| crystal | system | method | remark | screening function at r = 0.6 Å | screening function at r = 0.7 Å | screening function at r = 0.8 Å | screening function at r = 0.9 Å | screening function at r = 1 Å | screening function at r = 1.1 Å |
|---|---|---|---|---|---|---|---|---|---|
| isolated neutral H–As atom pair | lowest electronic state found, interaction energy divided by the bare nuclear Coulomb repulsion | scalar-relativistic r2SCAN | not checked against measurements | 0.0577 | 0.0394 | 0.0252 | 0.0145 | 0.00644 | 0.000599 |